Simulation summary

According to PET-OMat-S (machine-learned potential), tetragonal NbCo2Al5 (I4/mmm) has a formation energy of -0.5 eV/atom.
At the r2SCAN meta-GGA level, K2GaBSe4 (Ama2) (remark: doubtful: it includes the strain energy of another functional's geometry) shows a formation energy of -0.9 eV/atom.